First-principles data

Formula	Space group	Case	Theory	Remark	Result
NH-precovered Ir(111) (5.6 NH per nm²) with adsorbed Ir(CH2CHCH2)3	-	lateral cell area: 1.61 nm²	rev-vdW-DF2	the layer has a lower arrangement that the search missed; the search may have missed a lower arrangement of the layer	longest intra-adsorbate Ir-C bond length 2.25 Å; max. C-C bond length (adsorbate) 1.43 Å
amorphous In2O3	-	O atom (bonded to 3 In; 3.06 Å from the defect) at an O vacancy (charge 0; the missing O was bonded to 4 In; nearest metals In at 1.9 Å, In at 2.1 Å, In at 2.3 Å, In at 2.8 Å and In at 3.9 Å)	LAK on r2SCAN geometries	such values missed their lab check; a learned potential made the glass; the structure isn't a minimum in HSE06; it may ionize in a larger cell	¹⁷O NMR quadrupolar coupling parameter C_Q 3.61 MHz
α-cristobalite SiO2(101) slab bearing 4.9 single silanols (≡Si-OH) per square nanometer of surface	-	band of the umbrella of CH3 bonded to N (6 modes per cell) at the reacting site after the step Ge-O-H* + Hf(NMe2)4 → Ge-O-Hf(NMe2)3* + HNMe2 (earlier: GeCl4 binds at O-H and loses Cl as HCl, then H2O replaces the grafted group's Cl with OH, releasing HCl (three times)), A_cell = 1.6 nm²	DFT-PBEsol	such values missed their lab check in r2SCAN+rVV10; the product may have lower forms	mean harmonic wavenumber weighted by IR intensity 1384 cm⁻¹
short-circuited Ru(0001)/Hf0.5Zr0.5O2(111)/Ru(0001) capacitor with a polar Pca2_1 film	-	6 cation planes thick, ordered alloy, hcp Ru strained to fit the film, abrupt single-domain model, polarization counted from cubic fluorite, with Sc in place of all the outermost cations and 1/2 O removed for each outermost cation at its top interface	PBEsol on r2SCAN+rVV10 geometries	not checked against measurements	difference in electron barrier height averaged over both contacts (upward minus downward polarisation) -0.10 eV; energy difference between the two polarisation directions (upward minus downward) -0.08 J/m2
Ta substituting for Sc at the Σ3 (112)[1-10] symmetric tilt grain boundary in L12 Al3Sc	-	substituting for Sc 3.5 Å from the boundary plane, one solute atom per 1.64 nm²	DFT-r2SCAN	not checked against measurements	segregation energy from substitutional solution in the Al3Sc bulk (negative when the solute is bound) -0.38 eV
halite-type Zn0.67Mg0.33O with calcium replacing 8.33% of the host cations	-	zero pressure, one Zn28Mg16Ca4O48 SQS	DFT-PBEsol	the same calculation in r2SCAN+rVV10 missed its lab check	energy above the wurtzite phase 33.7 meV per formula unit
amorphous 5:1:3 indium-gallium-zinc oxide	-	O atom (bonded to 3 In; 3.73 Å from the defect) at an O vacancy holding one H (charge -1; as H on metal; the missing O was bonded to 3 In and 1 Zn; nearest metals In at 2.0 Å, In at 2.0 Å, Zn at 2.3 Å, In at 2.5 Å and In at 3.7 Å)	HSE06 on r2SCAN geometries	such values missed their lab check; a learned potential made the glass; it may ionize in a larger cell; metals trap two of the electrons, and in HSE06 such forms are almost never as stable as charge +1	¹⁷O NMR quadrupolar coupling parameter C_Q 6.47 MHz
normal In–O bond near the Al2O3/In0.5Ga0.5As interface on the cation-terminated (001) face	-	0.5 Å into the amorphous Al2O3 from interface 1, the upper cation-terminated (001) face of In0.5Ga0.5As against Al2O3, total charge 0, reaction: among the atoms of In-O + H2, a step that breaks As-In, As-In, Ga-O, In-O and H-H and forms In-O, In-O, Ga-H and O-H	DFT-HSE06	one path at one site in one model; a more direct path may be much lower; not checked against measurements	TS energy referenced to the separated reactants, neutral site and gas-phase H2 1.13 eV
the reaction MoH2Cp2* → MoH2(cyclo[CCHCHCHCH])(Cp)* + H* on Si-terminated tetragonal MoSi2(112) precovered with 4.8 CH3 per nm²	-	1.65 nm² cell	harmonic transition-state theory on optB88-vdW//rev-vdW-DF2	the same calculation in rev-vdW-DF2 missed its lab check on clean surfaces' barriers; may be too fast, as any rise to the separated fragments isn't counted	log10 of the forward rate constant in s⁻¹ at 200 °C -5.1; log10 of the forward rate constant in s⁻¹ at 300 °C -2.2; log10 of the forward rate constant in s⁻¹ at 400 °C -0.2; log10 of the probability of reaction per impinging gas molecule at 300 °C, provided the layer does not block it -14.5
single F atom on suspended graphene containing a Stone–Wales defect	-	-	transition-state theory on rev-vdW-DF2 on r2SCAN+rVV10 geometries	not checked against measurements; bonds of the sheet break open; the atom probably desorbs more easily than it passes; rough, by a factor of ten or more; no tunnelling	log10 of the rate constant in s⁻¹ for crossing the barrier through the sheet from the landing site at 25 °C -83.5; log10 of the rate constant in s⁻¹ for crossing the barrier through the sheet from the landing site at 400 °C -30.1
hexagonal ZnO	#186	wurtzite, equibiaxial tensile strain in the (11-20) plane, out-of-plane stress relaxed	DFT-r2SCAN	-	mean in-plane true stress σ∥ (biaxial ε = 0.8%) 1.55 GPa; mean in-plane true stress σ∥ (biaxial ε = 2%) 3.97 GPa; mean in-plane true stress σ∥ (biaxial ε = 4%) 8.40 GPa; mean in-plane true stress σ∥ (biaxial ε = 6%) 12.9 GPa; mean in-plane true stress σ∥ (biaxial ε = 8%) 17.1 GPa; mean in-plane true stress σ∥ (biaxial ε = 10%) 20.8 GPa
monoclinic ZrO2	P21/c	C on O's site next to Hf on Zr's site, charge +3, spin 1/2, on the O site with 3 Zr at a mean 2.09 Å, about C1 symmetry, nucleus: O with 4 Zr at 2.10 to 2.32 Å, 4.22 Å from the atom with the most spin	r2SCAN on HSE06 geometries	-	¹⁷O quadrupolar coupling constant CQ 0.72 MHz; atomic spin population (Voronoi partitioning) 0.016 electrons
perovskite BaTiO3 with 1 La for Ba and 1 N for O in 8 formula units	-	lowest arrangement found, stress-free, space group Cm, pseudocubic axes a ≤ b ≤ c	PBEsol on r2SCAN+rVV10 geometries	this method missed its lab check	high-frequency dielectric constant along a 6.32; clamped-ion permittivity along the b axis 6.32; cc component of the high-frequency dielectric tensor ε∞ 6.24
β-ZrF4(100) with one added ZrF4 unit	-	reaction Zr(OCH3)3* + F* → ZrF(OCH3)3(g) at the added Zr atom (originally bonded to 6 F), 1.54 nm² cell	rev-vdW-DF2//r2SCAN+rVV10	not checked against measurements	energy cost of releasing the etch product from the surface into the gas phase 2.49 eV
the gas-phase ligand exchange In(CH3)3 + SnCl4 → In(CH3)2Cl + Sn(CH3)Cl3	-	-	transition-state theory with Eckart tunneling on PBE0-D3(BJ)//ωB97X-D3(BJ)	not checked against measurements	log10 k at 100 °C (high-pressure limit, k in cm³ molecule⁻¹ s⁻¹) -17.1; log10 k at 200 °C (high-pressure limit, k in cm³ molecule⁻¹ s⁻¹) -16.7; log10 k at 300 °C (high-pressure limit, k in cm³ molecule⁻¹ s⁻¹) -16.5; log10 k at 400 °C (high-pressure limit, k in cm³ molecule⁻¹ s⁻¹) -16.2
HCOOH on F-precovered Rh(111) (9.9 F/nm²)	-	lateral cell area: 1.01 nm²	rev-vdW-DF2	this method missed its lab check on clean surfaces	ΔE_ads (negative for stable adsorption) -1.44 eV